Relaxed structures from a DFT study of Ni substituting for W at the (211) twin boundary in C11b WSi2

They can include metastable forms and reference structures, such as a clean host or a free molecule. Learned potentials proposed many of the starting structures, and made any amorphous part.

A periodic cell (NiSi108W53), relaxed in r2SCAN with the first 27 atoms held:
162
Lattice="9.3358 3.9674 0 -2.8725 7.9348 0 0 0 25.8618" pbc="T T T"
W 0.801 2.884 0
Si 3.208 4.11 0
Si 0.976 5.38 0
Si 8.158 5.38 0
W 2.955 6.852 0
Si -1.82 8.077 0
Si 5.362 8.077 0
Si 3.13 9.347 0
W 5.109 10.819 0
Si 2.856 1.69 1.214
Si 5.011 5.657 1.214
Si 7.165 9.625 1.214
W 5.042 3.079 1.57
W 0.015 7.047 1.57
W 7.197 7.046 1.57
Si 0.013 4.447 1.991
Si 7.195 4.447 1.991
Si 2.168 8.414 1.991
Si 0.013 4.447 23.871
Si 7.195 4.447 23.871
Si 2.168 8.414 23.871
W 5.042 3.079 24.292
W 0.015 7.047 24.292
W 7.197 7.046 24.292
Si 2.856 1.69 24.648
Si 5.011 5.657 24.648
Si 7.165 9.625 24.648
Si 0.039 1.905 2.448
Si 2.193 5.872 2.448
Si 4.348 9.839 2.446
W 2.149 3.313 2.962
W 4.303 7.28 2.959
W 6.457 11.248 2.961
Si 4.291 4.708 3.427
Si -0.735 8.676 3.428
Si 6.447 8.676 3.426
Si 4.322 2.174 3.863
Si -0.704 6.142 3.865
Si 6.478 6.141 3.865
W -0.71 3.569 4.346
W 6.471 3.567 4.345
W 1.443 7.535 4.343
Si 1.44 4.983 4.845
Si 8.623 4.983 4.846
Si 3.596 8.947 4.844
Si 1.453 2.442 5.275
Si 3.61 6.406 5.268
Si 5.767 10.376 5.271
W 3.608 3.839 5.776
W -1.418 7.806 5.78
W 5.763 7.801 5.773
Si -1.425 5.235 6.241
Si 5.758 5.231 6.234
Si 0.731 9.203 6.236
Si 5.766 2.697 6.698
Si 0.738 6.665 6.707
Si 7.916 6.664 6.704
W 0.73 4.097 7.17
W 7.908 4.096 7.167
W 2.886 8.059 7.165
Si 0.727 1.526 7.675
Si 2.876 5.494 7.678
Si 5.042 9.46 7.662
Si 2.885 2.945 8.103
Si -2.13 6.92 8.107
Si 5.052 6.908 8.097
W 5.037 4.341 8.614
W 0.023 8.335 8.599
W 7.202 8.328 8.595
Si 2.185 9.708 9.025
Si 7.197 5.75 9.079
Si 0.014 5.77 9.083
Si 0.043 3.225 9.52
Si 7.236 3.21 9.521
Si 2.205 7.206 9.539
W 4.351 8.587 9.95
W 0.033 0.658 9.978
W 2.182 4.631 9.991
Si 2.14 2.046 10.534
Si 4.282 6.047 10.515
Si 6.462 10.004 10.496
Si 4.315 3.508 10.917
Si 6.48 7.455 10.937
Si -0.659 7.498 10.972
Ni 1.528 8.859 11.132
W 6.466 4.817 11.361
W -0.705 4.862 11.367
Si -0.696 2.287 11.722
Si 1.489 6.278 11.741
Si 3.587 10.134 11.737
Si 3.354 2.433 12.784
Si 8.277 3.795 12.933
W 3.532 5.035 12.931
Si -1.702 6.545 12.92
Si 5.547 6.487 12.906
W 5.679 8.993 12.947
W 1.275 1.11 12.969
Si 1.115 3.823 12.994
Si 3.459 7.71 13.415
Si -0.735 2.273 14.148
Si 1.398 6.243 14.097
Si 3.558 10.245 14.097
W -0.763 4.861 14.506
W 6.427 4.853 14.518
W 1.411 8.818 14.477
Si 4.259 3.471 14.885
Si 6.459 7.439 14.933
Si -0.755 7.468 14.918
Si 2.088 2.071 15.348
Si 4.268 6.012 15.38
Si 6.41 9.994 15.372
W 4.288 8.572 15.843
W -0.015 0.65 15.896
W 2.145 4.627 15.875
Si 7.182 3.216 16.348
Si 0.004 3.226 16.352
Si 2.146 7.171 16.362
Si -0.028 5.76 16.788
Si 7.16 5.755 16.801
Si 2.127 9.724 16.777
W 5.011 4.353 17.271
W -0.014 8.332 17.26
W 7.158 8.332 17.278
Si 2.86 2.952 17.754
Si -2.165 6.918 17.764
Si 5.014 6.915 17.76
Si 0.697 1.525 18.197
Si 2.853 5.487 18.196
Si 5.011 9.456 18.21
W 0.701 4.097 18.695
W 7.881 4.093 18.694
W 2.86 8.065 18.687
Si 5.733 2.697 19.158
Si 0.709 6.665 19.162
Si 7.89 6.664 19.166
Si -1.45 5.235 19.626
Si 5.728 5.232 19.623
Si 0.703 9.202 19.62
W 3.581 3.835 20.09
W -1.443 7.804 20.089
W 5.737 7.801 20.092
Si 1.435 2.439 20.591
Si 3.589 6.406 20.591
Si 5.743 10.374 20.592
Si 1.422 4.982 21.019
Si 8.604 4.981 21.02
Si 3.576 8.949 21.018
W -0.725 3.568 21.519
W 6.455 3.567 21.517
W 1.429 7.535 21.516
Si 4.309 2.172 21.998
Si -0.717 6.141 22
Si 6.464 6.139 22
Si 4.28 4.707 22.435
Si -0.746 8.675 22.436
Si 6.435 8.675 22.436
W 2.139 3.311 22.902
W 4.293 7.278 22.902
W 6.448 11.246 22.901
Si 0.032 1.904 23.413
Si 2.186 5.872 23.413
Si 4.34 9.839 23.414

A periodic cell (NiSi108W53), relaxed in r2SCAN with the first 27 atoms held:
162
Lattice="9.3358 3.9674 0 -2.8725 7.9348 0 0 0 25.8618" pbc="T T T"
W 0.801 2.884 0
Si 3.208 4.11 0
Si 0.976 5.38 0
Si 8.158 5.38 0
W 2.955 6.852 0
Si -1.82 8.077 0
Si 5.362 8.077 0
Si 3.13 9.347 0
W 5.109 10.819 0
Si 2.856 1.69 1.214
Si 5.011 5.657 1.214
Si 7.165 9.625 1.214
W 5.042 3.079 1.57
W 0.015 7.047 1.57
W 7.197 7.046 1.57
Si 0.013 4.447 1.991
Si 7.195 4.447 1.991
Si 2.168 8.414 1.991
Si 0.013 4.447 23.871
Si 7.195 4.447 23.871
Si 2.168 8.414 23.871
W 5.042 3.079 24.292
W 0.015 7.047 24.292
W 7.197 7.046 24.292
Si 2.856 1.69 24.648
Si 5.011 5.657 24.648
Si 7.165 9.625 24.648
Si 0.034 1.903 2.447
Si 2.189 5.87 2.439
Si 4.344 9.838 2.444
W 2.14 3.308 2.956
W 4.297 7.277 2.958
W 6.452 11.245 2.961
Si 4.285 4.704 3.419
Si -0.744 8.672 3.423
Si 6.44 8.673 3.426
Si 4.316 2.169 3.855
Si -0.715 6.138 3.863
Si 6.471 6.139 3.861
W -0.719 3.566 4.348
W 6.463 3.564 4.342
W 1.435 7.533 4.341
Si 1.43 4.979 4.83
Si 8.61 4.978 4.843
Si 3.585 8.945 4.838
Si 1.443 2.432 5.264
Si 3.6 6.405 5.26
Si 5.747 10.37 5.271
W 3.595 3.826 5.758
W -1.436 7.799 5.773
W 5.742 7.799 5.768
Si -1.444 5.229 6.24
Si 5.745 5.23 6.226
Si 0.711 9.191 6.228
Si 5.745 2.69 6.697
Si 0.714 6.654 6.697
Si 7.9 6.661 6.706
W 0.717 4.092 7.162
W 7.888 4.087 7.169
W 2.86 8.042 7.174
Si 2.883 5.481 7.593
Si 0.703 1.521 7.668
Si 5.02 9.447 7.672
Si 2.882 2.941 8.069
Si -2.151 6.907 8.101
Si 5.033 6.907 8.097
W 5.018 4.354 8.582
W 0.007 8.316 8.605
W 7.175 8.325 8.588
Si 0 5.72 9.087
Si 7.179 5.756 9.08
Si 2.143 9.726 9.076
Si 0.071 3.249 9.528
Si 7.199 3.22 9.518
Si 2.172 7.2 9.503
Ni 2.242 4.575 9.648
W 0.019 0.658 9.971
W 4.296 8.564 9.976
Si 2.125 2.049 10.484
Si 4.206 5.981 10.512
Si 6.416 9.996 10.482
Si 4.263 3.491 10.917
Si 6.431 7.437 10.931
Si -0.713 7.436 10.963
W -0.78 4.836 11.389
W 6.425 4.845 11.36
W 1.424 8.805 11.357
Si 1.544 6.002 11.556
Si -0.703 2.289 11.715
Si 3.594 10.212 11.725
W 1.352 1.114 12.926
Si 3.333 2.584 12.914
Si 8.277 3.835 12.914
Si -1.691 6.546 12.945
Si 5.511 6.533 12.936
Si 3.25 7.776 12.95
W 5.68 9.024 12.925
Si 1.074 3.858 12.999
W 3.529 5.089 13.014
Si -0.705 2.293 14.148
Si 1.471 6.264 14.136
Si 3.605 10.219 14.134
W -0.737 4.878 14.511
W 6.461 4.863 14.503
W 1.413 8.833 14.502
Si 4.301 3.482 14.928
Si -0.728 7.471 14.928
Si 6.455 7.466 14.928
Si 2.122 2.072 15.38
Si 4.277 6.029 15.375
Si 6.424 10.009 15.381
W 0.013 0.666 15.892
W 2.163 4.626 15.895
W 4.32 8.596 15.885
Si 0.025 3.236 16.361
Si 7.206 3.233 16.354
Si 2.175 7.2 16.356
Si -0.002 5.773 16.797
Si 7.176 5.768 16.796
Si 2.151 9.733 16.794
W 5.031 4.372 17.276
W 0.002 8.341 17.28
W 7.182 8.342 17.275
Si 2.88 2.96 17.771
Si -2.147 6.927 17.772
Si 5.034 6.925 17.772
Si 0.713 1.534 18.201
Si 2.867 5.5 18.202
Si 5.02 9.468 18.2
W 0.715 4.104 18.705
W 7.897 4.104 18.701
W 2.872 8.071 18.701
Si 5.75 2.705 19.165
Si 0.722 6.673 19.167
Si 7.903 6.673 19.166
Si -1.439 5.241 19.63
Si 5.743 5.241 19.63
Si 0.716 9.209 19.63
W 3.595 3.842 20.096
W -1.433 7.809 20.097
W 5.749 7.809 20.096
Si 1.444 2.446 20.595
Si 3.599 6.413 20.595
Si 5.753 10.38 20.595
Si 1.432 4.988 21.024
Si 8.613 4.988 21.023
Si 3.586 8.955 21.023
W -0.718 3.572 21.522
W 6.464 3.572 21.522
W 1.437 7.54 21.522
Si 4.316 2.177 22.001
Si -0.711 6.144 22.001
Si 6.47 6.144 22.001
Si 4.286 4.712 22.438
Si -0.741 8.679 22.438
Si 6.44 8.679 22.439
W 2.144 3.315 22.906
W 4.298 7.282 22.906
W 6.453 11.25 22.906
Si 0.036 1.906 23.416
Si 2.19 5.874 23.417
Si 4.344 9.841 23.416

A periodic cell (NiSi108W53), relaxed in r2SCAN with the first 27 atoms held:
162
Lattice="9.3358 3.9674 0 -2.8725 7.9348 0 0 0 25.8618" pbc="T T T"
W 0.801 2.884 0
Si 3.208 4.11 0
Si 0.976 5.38 0
Si 8.158 5.38 0
W 2.955 6.852 0
Si -1.82 8.077 0
Si 5.362 8.077 0
Si 3.13 9.347 0
W 5.109 10.819 0
Si 2.856 1.69 1.214
Si 5.011 5.657 1.214
Si 7.165 9.625 1.214
W 5.042 3.079 1.57
W 0.015 7.047 1.57
W 7.197 7.046 1.57
Si 0.013 4.447 1.991
Si 7.195 4.447 1.991
Si 2.168 8.414 1.991
Si 0.013 4.447 23.871
Si 7.195 4.447 23.871
Si 2.168 8.414 23.871
W 5.042 3.079 24.292
W 0.015 7.047 24.292
W 7.197 7.046 24.292
Si 2.856 1.69 24.648
Si 5.011 5.657 24.648
Si 7.165 9.625 24.648
Si 0.031 1.903 2.445
Si 2.185 5.87 2.445
Si 4.339 9.838 2.445
W 2.137 3.31 2.955
W 4.291 7.277 2.956
W 6.446 11.245 2.956
Si 4.278 4.706 3.423
Si -0.749 8.674 3.422
Si 6.432 8.674 3.423
Si 4.306 2.171 3.86
Si -0.721 6.138 3.859
Si 6.46 6.138 3.861
W -0.728 3.565 4.338
W 6.452 3.565 4.338
W 1.425 7.532 4.338
Si 1.418 4.979 4.838
Si 8.598 4.98 4.837
Si 3.572 8.947 4.838
Si 1.43 2.436 5.263
Si 3.584 6.402 5.266
Si 5.738 10.371 5.266
W 3.576 3.83 5.764
W -1.449 7.8 5.762
W 5.731 7.799 5.763
Si -1.457 5.23 6.23
Si 5.722 5.229 6.236
Si 0.699 9.197 6.227
Si 5.729 2.692 6.694
Si 0.704 6.658 6.691
Si 7.882 6.662 6.693
W 0.697 4.092 7.16
W 7.873 4.092 7.153
W 2.849 8.056 7.156
Si 0.69 1.523 7.648
Si 2.844 5.482 7.662
Si 4.998 9.453 7.657
Si 2.856 2.944 8.094
Si -2.176 6.91 8.087
Si 5.007 6.909 8.088
W 4.994 4.354 8.584
W -0.022 8.321 8.575
W 7.157 8.327 8.576
Si -0.03 5.747 9.063
Si 7.146 5.755 9.06
Si 2.118 9.721 9.062
Si -0.015 3.214 9.52
Si 7.163 3.213 9.498
Si 2.156 7.176 9.5
W -0.038 0.64 9.933
W 2.129 4.6 9.99
W 4.289 8.577 9.964
Si 2.083 2.023 10.454
Si 4.25 6.01 10.482
Si 6.398 9.99 10.463
Si -0.746 7.442 10.902
Si 6.433 7.447 10.936
Si 4.248 3.451 10.997
W 6.408 4.847 11.341
W 1.418 8.801 11.338
W -0.768 4.869 11.368
Si 1.444 6.269 11.728
Si 3.557 10.194 11.711
Si -0.756 2.266 11.752
Ni 1.159 0.967 12.511
Si 8.225 3.779 12.818
Si 1.126 3.928 12.892
W 3.514 5.021 12.933
Si 5.47 6.515 12.938
Si -1.722 6.598 12.936
Si 3.259 7.785 12.916
W 5.683 9.021 12.918
Si 3.098 2.398 12.976
Si -0.645 2.243 14.096
Si 3.63 10.21 14.14
Si 1.49 6.271 14.154
W 6.497 4.848 14.483
W -0.704 4.861 14.47
W 1.492 8.813 14.549
Si 4.326 3.474 14.873
Si -0.71 7.515 14.887
Si 6.503 7.453 14.902
Si 4.309 6.02 15.372
Si 6.46 10.011 15.39
Si 2.159 2.033 15.456
W 2.19 4.61 15.89
W 4.348 8.591 15.893
W 0.038 0.662 15.953
Si 0.04 3.229 16.335
Si 7.231 3.228 16.347
Si 2.208 7.186 16.367
Si 0.015 5.769 16.778
Si 7.201 5.773 16.787
Si 2.181 9.737 16.812
W 5.054 4.37 17.268
W 0.041 8.329 17.302
W 7.205 8.341 17.273
Si 2.908 2.956 17.771
Si -2.116 6.917 17.77
Si 5.056 6.921 17.766
Si 0.745 1.538 18.217
Si 2.891 5.493 18.201
Si 5.045 9.465 18.197
W 0.739 4.104 18.706
W 7.919 4.106 18.7
W 2.897 8.066 18.709
Si 5.774 2.704 19.167
Si 0.745 6.665 19.172
Si 7.923 6.673 19.162
Si -1.42 5.238 19.628
Si 5.762 5.239 19.622
Si 0.737 9.204 19.634
W 3.614 3.84 20.099
W -1.416 7.807 20.103
W 5.767 7.807 20.095
Si 1.46 2.445 20.598
Si 3.616 6.41 20.595
Si 5.769 10.38 20.591
Si 1.446 4.986 21.024
Si 8.627 4.988 21.021
Si 3.601 8.954 21.024
W -0.706 3.57 21.525
W 6.476 3.572 21.523
W 1.45 7.538 21.526
Si 4.327 2.176 22.001
Si -0.701 6.142 22.001
Si 6.48 6.143 21.998
Si 4.296 4.712 22.437
Si -0.732 8.679 22.438
Si 6.449 8.679 22.436
W 2.153 3.316 22.909
W 4.306 7.283 22.908
W 6.46 11.25 22.907
Si 0.041 1.906 23.417
Si 2.196 5.873 23.419
Si 4.35 9.841 23.417

A slab (NiSi108W53), relaxed in r2SCAN with the first 27 atoms held:
162
Lattice="9.3358 3.9674 0 -2.8725 7.9348 0 0 0 38.05" pbc="T T F"
Si 0.029 4.459 16.328
Si 7.211 4.459 16.328
Si 2.183 8.426 16.328
W 5.057 3.091 16.752
W 0.03 7.058 16.752
W 7.212 7.058 16.752
Si 2.868 1.698 17.099
Si 5.023 5.665 17.099
Si 7.177 9.633 17.099
W 0.805 2.892 18.322
Si 3.208 4.113 18.301
Si 0.98 5.388 18.327
Si 8.161 5.387 18.327
W 2.959 6.859 18.322
Si -1.819 8.081 18.301
Si 5.363 8.081 18.301
Si 3.134 9.355 18.327
W 5.113 10.826 18.322
Si 2.838 1.694 19.545
Si 4.993 5.662 19.545
Si 7.147 9.629 19.545
W 5.024 3.082 19.888
W -0.003 7.05 19.888
W 7.179 7.05 19.888
Si 0.002 4.45 20.311
Si 7.183 4.449 20.311
Si 2.156 8.417 20.311
Si 1.235 6.333 6.494
Si 8.417 6.333 6.494
Si 3.39 10.301 6.494
W -0.725 4.82 7.056
W 6.457 4.82 7.056
W 1.43 8.787 7.056
Si 4.274 3.495 7.413
Si -0.753 7.462 7.413
Si 6.428 7.462 7.413
Si 2.178 2.006 7.845
Si 4.333 5.973 7.845
Si 6.487 9.941 7.845
W 0.004 0.661 8.36
W 2.159 4.628 8.36
W 4.313 8.595 8.36
Si 0.028 3.203 8.729
Si 7.21 3.203 8.729
Si 2.183 7.171 8.729
Si 0.005 5.776 9.273
Si 7.186 5.776 9.273
Si 2.159 9.744 9.273
W 5.042 4.365 9.783
W 0.015 8.332 9.783
W 7.196 8.332 9.783
Si 2.884 2.961 10.197
Si -2.142 6.928 10.197
Si 5.039 6.928 10.197
Si 0.731 1.538 10.644
Si 2.886 5.505 10.644
Si 5.04 9.472 10.644
W 0.737 4.107 11.154
W 7.919 4.107 11.154
W 2.892 8.074 11.154
Si 5.769 2.705 11.621
Si 0.742 6.672 11.621
Si 7.923 6.672 11.621
Si -1.42 5.254 12.089
Si 5.761 5.253 12.089
Si 0.734 9.221 12.089
W 3.609 3.849 12.566
W -1.418 7.816 12.566
W 5.763 7.816 12.566
Si 1.462 2.451 13.046
Si 3.617 6.418 13.046
Si 5.771 10.385 13.046
Si 1.448 4.995 13.47
Si 8.629 4.995 13.47
Si 3.602 8.963 13.47
W -0.699 3.582 13.981
W 6.483 3.582 13.981
W 1.456 7.549 13.981
Si 4.332 2.186 14.457
Si -0.694 6.153 14.457
Si 6.487 6.153 14.457
Si 4.301 4.723 14.888
Si -0.726 8.69 14.888
Si 6.455 8.69 14.888
W 2.158 3.326 15.371
W 4.313 7.293 15.372
W 6.467 11.26 15.371
Si 0.05 1.916 15.87
Si 2.204 5.884 15.87
Si 4.358 9.851 15.87
Si 0.022 1.909 20.769
Si 2.178 5.877 20.768
Si 4.331 9.845 20.77
W 2.13 3.317 21.281
W 4.285 7.284 21.283
W 6.437 11.251 21.281
Si -0.757 8.679 21.749
Si 4.272 4.712 21.75
Si 6.425 8.68 21.751
Si 4.303 2.175 22.183
Si -0.725 6.143 22.184
Si 6.457 6.143 22.185
W -0.733 3.57 22.659
W 6.448 3.571 22.659
W 1.422 7.538 22.658
Si 1.416 4.987 23.164
Si 8.596 4.988 23.168
Si 3.57 8.955 23.167
Si 1.431 2.443 23.587
Si 3.587 6.411 23.591
Si 5.739 10.379 23.591
W 3.582 3.841 24.09
W -1.448 7.807 24.084
W 5.736 7.808 24.093
Si -1.452 5.238 24.561
Si 5.73 5.237 24.565
Si 0.705 9.204 24.556
Si 5.734 2.699 25.028
Si 0.706 6.665 25.022
Si 7.884 6.667 25.028
W 0.701 4.1 25.478
W 7.881 4.1 25.484
W 2.86 8.064 25.48
Si 0.708 1.537 25.958
Si 2.859 5.499 25.965
Si 5.012 9.468 25.966
Si 2.865 2.956 26.424
Si -2.162 6.922 26.426
Si 5.016 6.918 26.439
W 5.01 4.353 26.913
W -0.005 8.322 26.888
W 7.166 8.325 26.909
Si -0.024 5.753 27.409
Si 7.157 5.756 27.415
Si 2.134 9.718 27.408
Si -0.03 3.213 27.846
Si 2.143 7.168 27.849
Si 7.159 3.211 27.862
W -0.019 0.651 28.26
W 2.119 4.601 28.285
W 4.289 8.576 28.28
Si 2.139 2.058 28.739
Si 4.277 6.014 28.809
Si 6.435 9.999 28.782
Si 4.314 3.459 29.314
Si -0.706 7.438 29.279
Si 6.446 7.431 29.339
W -0.744 4.916 29.719
W 6.47 4.89 29.712
W 1.415 8.84 29.681
Si -0.709 2.273 30.2
Si 1.439 6.234 30.221
Si 3.592 10.201 30.23
Si 8.558 3.788 30.638
Ni 1.371 1.13 30.699
Si 1.33 3.732 30.658
Si 3.526 7.722 30.651
W 3.523 5.031 31.015
W 5.716 9.065 31.012
Si 3.331 2.499 31.448
Si -1.676 6.639 31.511
Si 5.461 6.568 31.594

A slab (NiSi108W53), relaxed in r2SCAN with the first 27 atoms held:
162
Lattice="9.3358 3.9674 0 -2.8725 7.9348 0 0 0 38.05" pbc="T T F"
Si 0.029 4.459 16.328
Si 7.211 4.459 16.328
Si 2.183 8.426 16.328
W 5.057 3.091 16.752
W 0.03 7.058 16.752
W 7.212 7.058 16.752
Si 2.868 1.698 17.099
Si 5.023 5.665 17.099
Si 7.177 9.633 17.099
W 0.805 2.892 18.322
Si 3.208 4.113 18.301
Si 0.98 5.388 18.327
Si 8.161 5.387 18.327
W 2.959 6.859 18.322
Si -1.819 8.081 18.301
Si 5.363 8.081 18.301
Si 3.134 9.355 18.327
W 5.113 10.826 18.322
Si 2.838 1.694 19.545
Si 4.993 5.662 19.545
Si 7.147 9.629 19.545
W 5.024 3.082 19.888
W -0.003 7.05 19.888
W 7.179 7.05 19.888
Si 0.002 4.45 20.311
Si 7.183 4.449 20.311
Si 2.156 8.417 20.311
Si 8.369 6.32 6.461
Si 1.231 6.393 6.543
Si 3.366 10.185 6.606
W -0.71 4.849 7.042
W 6.432 4.783 7.038
Si 4.239 3.482 7.396
Si -0.743 7.507 7.415
Si 6.434 7.474 7.403
Ni 1.406 8.817 7.354
Si 4.348 5.985 7.835
Si 6.5 9.952 7.826
Si 2.199 2.024 7.856
W 0.042 0.674 8.344
W 2.164 4.667 8.337
W 4.323 8.591 8.374
Si 0.018 3.215 8.713
Si 7.221 3.21 8.738
Si 2.201 7.189 8.773
Si 7.185 5.765 9.248
Si 0.008 5.783 9.275
Si 2.174 9.745 9.317
W 5.027 4.353 9.768
W 0.017 8.338 9.792
W 7.197 8.328 9.772
Si 2.877 2.964 10.211
Si -2.141 6.929 10.195
Si 5.05 6.919 10.208
Si 0.729 1.541 10.64
Si 2.884 5.506 10.646
Si 5.042 9.471 10.647
W 0.736 4.111 11.147
W 7.915 4.106 11.142
W 2.9 8.075 11.167
Si 5.774 2.709 11.632
Si 0.746 6.675 11.63
Si 7.924 6.672 11.616
Si -1.422 5.252 12.085
Si 5.761 5.251 12.086
Si 0.737 9.223 12.093
W 3.61 3.851 12.568
W -1.419 7.817 12.561
W 5.769 7.814 12.566
Si 1.461 2.452 13.047
Si 5.776 10.386 13.047
Si 3.62 6.418 13.052
Si 1.448 4.995 13.472
Si 8.63 4.994 13.468
Si 3.606 8.961 13.477
W -0.697 3.582 13.977
W 6.485 3.582 13.98
W 1.455 7.549 13.985
Si 4.333 2.187 14.46
Si -0.694 6.155 14.456
Si 6.489 6.154 14.456
Si 4.302 4.722 14.891
Si -0.726 8.69 14.888
Si 6.457 8.689 14.889
W 2.159 3.325 15.371
W 4.314 7.293 15.372
W 6.467 11.26 15.37
Si 0.049 1.917 15.87
Si 2.204 5.884 15.872
Si 4.36 9.852 15.873
Si 0.021 1.91 20.77
Si 2.176 5.877 20.77
Si 4.33 9.844 20.771
W 2.128 3.317 21.281
W 4.282 7.284 21.281
W 6.437 11.252 21.281
Si 4.269 4.713 21.75
Si -0.758 8.68 21.75
Si 6.423 8.681 21.751
Si 4.3 2.176 22.184
Si -0.727 6.144 22.184
Si 6.454 6.144 22.184
W -0.735 3.572 22.658
W 6.446 3.572 22.658
W 1.419 7.54 22.658
Si 1.412 4.99 23.168
Si 8.593 4.99 23.168
Si 3.566 8.957 23.168
Si 1.428 2.445 23.589
Si 3.582 6.412 23.589
Si 5.736 10.38 23.589
W 3.576 3.843 24.088
W -1.451 7.81 24.088
W 5.731 7.81 24.088
Si -1.456 5.241 24.561
Si 5.726 5.241 24.561
Si 0.699 9.208 24.562
Si 5.726 2.701 25.028
Si 0.699 6.668 25.028
Si 7.881 6.668 25.028
W 0.696 4.102 25.479
W 7.878 4.102 25.479
W 2.851 8.069 25.479
Si 0.7 1.538 25.962
Si 2.855 5.505 25.962
Si 5.009 9.473 25.962
Si 2.857 2.955 26.434
Si -2.17 6.922 26.434
Si 5.011 6.922 26.434
W 5.009 4.358 26.901
W -0.018 8.325 26.901
W 7.163 8.325 26.901
Si -0.027 5.756 27.41
Si 7.154 5.756 27.41
Si 2.128 9.724 27.41
Si -0.027 3.214 27.859
Si 7.154 3.214 27.859
Si 2.127 7.181 27.859
W -0.026 0.65 28.268
W 2.128 4.617 28.268
W 4.283 8.585 28.268
Si 2.119 2.062 28.782
Si 4.273 6.029 28.782
Si 6.427 9.996 28.782
Si 4.297 3.456 29.322
Si -0.73 7.423 29.322
Si 6.452 7.423 29.322
W -0.754 4.882 29.694
W 6.427 4.881 29.694
W 1.4 8.849 29.694
Si -0.736 2.258 30.21
Si 1.419 6.226 30.21
Si 3.573 10.193 30.21
Si 1.361 3.747 30.64
Si 8.542 3.747 30.64
Si 3.515 7.714 30.64
W 1.388 1.105 30.996
W 3.542 5.072 30.996
W 5.697 9.039 30.996
Si 3.349 2.618 31.559
Si -1.678 6.585 31.559
Si 5.503 6.585 31.559
